Computed values

[r2SCAN+rVV10] GeSbAsO₆ (space group P312, no. 149): calculated band gap = 2.3 eV